| formula | space group | functional | result |
|---|---|---|---|
| B4 Cr1 Mg1 | Pbam | r²SCAN | Cr quadrupolar coupling constant C_Q (absolute value) 4.73 MHz; highest Cr NQR frequency 2.38 MHz |
| Ag1 Li1 Mg3 | Cmcm | r²SCAN | density of states at the Fermi level 0.30 per eV per atom |